Calculated properties

Compound; Space group; Case; Method; Remark; Result
LuCu6Ta7O22; C2; temperature: 300; Boltzmann equation in the hybrid HSE06; -; "average lattice thermal conductivity at 300 K from the Boltzmann transport equation (HSE06) 2.74 W/m·K; LTC in the most thermally resistive direction at 300 K from the phonon Boltzmann equation at the HSE06 level 2.37 W/m·K; κ_ph anisotropy ratio (max/min, 300 K, HSE06-BTE) 1.29; average phonon broadening relative to mode frequency at 300 K from the BTE with the HSE06 hybrid functional 2.32 %; proportion of lattice thermal conductivity due to interband phonon tunnelling at 300 K (Boltzmann transport, HSE06) 26.65 %"
Sr2CoO2I2; I4/mmm; temperature: 300; Boltzmann equation in the hybrid HSE06+D3; without scattering by spins; "average lattice thermal conductivity at 300 K from the Boltzmann transport equation (HSE06) 2.64 W/m·K; LTC in the most thermally resistive direction at 300 K from the phonon Boltzmann equation at the HSE06 level 0.72 W/m·K; κ_ph anisotropy ratio (max/min, 300 K, HSE06-BTE) 5.00"
MgTe; F-43m; temperature: 300; Boltzmann equation in the hybrid HSE06; -; "average lattice thermal conductivity at 300 K from the Boltzmann transport equation (HSE06) 17.78 W/m·K; LTC in the most thermally resistive direction at 300 K from the phonon Boltzmann equation at the HSE06 level 17.78 W/m·K; κ_ph anisotropy ratio (max/min, 300 K, HSE06-BTE) 1.00; average phonon broadening relative to mode frequency at 300 K from the BTE with the HSE06 hybrid functional 0.84 %; proportion of lattice thermal conductivity due to interband phonon tunnelling at 300 K (Boltzmann transport, HSE06) 0.66 %"
monoclinic Rb3ScTe3; C2/m, monoclinic; temperature: 300; Boltzmann equation in the hybrid HSE06; -; "average lattice thermal conductivity at 300 K from the Boltzmann transport equation (HSE06) 0.31 W/m·K; LTC in the most thermally resistive direction at 300 K from the phonon Boltzmann equation at the HSE06 level 0.27 W/m·K; κ_ph anisotropy ratio (max/min, 300 K, HSE06-BTE) 1.48; mean relative phonon linewidth at 300 K (HSE06) 7.3 %; relative coherence contribution to the lattice thermal conductivity at 300 K (HSE06) 32 %"